[r2SCAN on HSE06 geometries] monoclinic HfO2 [P2_1/c, No. 14], In_{Hf}–H_{i} center, charge +1, spin 1/2, about C1 symmetry, nucleus: Hf with 7 O at 2.05 to 2.27 Å, 2.11 Å from the atom with the most spin (remark: the isotropic part lacks core polarization): isotropic ¹⁷⁷Hf hyperfine coupling a = -16.0 MHz, axial ¹⁷⁷Hf hyperfine coupling b (A∥ = a + 2b) = -0.56 MHz